Calculated properties

rutile GeO2 (space group P42/mnm), N on O's site, charge -1
functional: r2SCAN meta-GGA
displacement of N from the lattice site: 0.00 Å